{"formula": "TiTaRuCo(110) slab", "sg": "P4mm, tetragonal", "case": "8.6 Å thick film", "xc": "GGA-PBEsol", "surface energy σ [J/m2]": 2.36}